DFT results

gas-phase silylation Pt(MeCp)(CH3)3 + Si2Cl6 → Pt(SiCl3)(MeCp)(CH3)2 + SiCl3CH3; ωB97X-D3(BJ); distance between the newly bonded Pt and Si atoms in the first product: 2.25 Å; Mayer bond order (MBO) of the newly formed Pt–Si bond in the first product: 0.96; first product's Hirshfeld charge on platinum: 0.40 e; Si-C bond length in the second product (bond formed by the reaction): 1.84 Å; Mayer bond order between the newly bonded Si and C atoms in the second product: 1.18; Hirshfeld charge of the silicon atom in the second product: 0.36 e